DFT results

- YAgHg (space group P-6m2): r²SCAN+rVV10 net spin moment 0.0 μB per atom
- hexagonal GaSF (space group P-6m2): PBE net spin moment 0.0 μB per atom
- CsLiPdBr6 (space group F-43m): r²SCAN+rVV10 net spin moment 0.0 μB per atom
- tetragonal LiMgSCl (space group P4/mmm): r²SCAN net spin moment 0.0 μB per atom
- triclinic Na<sub>2</sub>P<sub>2</sub>O<sub>3</sub>S<sub>3</sub> (space group P1): r²SCAN+rVV10 net spin moment 0.0 μB per atom
- tetragonal magnesium metaphosphate (MgP<sub>2</sub>O<sub>6</sub>) (space group P4<sub>3</sub>2<sub>1</sub>2): r²SCAN+rVV10 net spin moment 0.0 μB per atom
- hexagonal BaCdGa (space group P-6m2): r²SCAN+rVV10 net spin moment 0.0 μB per atom
- cubic Ba<sub>3</sub>Rh<sub>4</sub>Ge<sub>4</sub> (space group I-43m): PBEsol net spin moment 0.0 μB per atom
- SrPbAlNbO6 (space group P42/mmc): r²SCAN net spin moment 0.0 μB per atom
- tetragonal SrZn(SeCN)<sub>4</sub> (space group I-4c2): r²SCAN net spin moment 0.0 μB per atom
- tetragonal Li<sub>2</sub>SrF<sub>4</sub> (space group I422): r²SCAN net spin moment 0.0 μB per atom
- rhombohedral Tl<sub>5</sub>Se<sub>3</sub> (space group R-3m): PBEsol net spin moment 0.0 μB per atom
- tetragonal SrZn<sub>3</sub>O<sub>4</sub> (space group I-42m): HSE06 net spin moment 0.0 μB per atom
- CdI2-type MgI2 (space group P-3m1): r²SCAN+rVV10 net spin moment 0.0 μB per atom
- monoclinic lithium metavanadate (LiVO<sub>3</sub>) (space group C2/m): r²SCAN+rVV10 net spin moment 0.0 μB per atom
- tetragonal CaSc<sub>5</sub>Al<sub>4</sub> (space group P4/mmm): r²SCAN net spin moment 0.0 μB per atom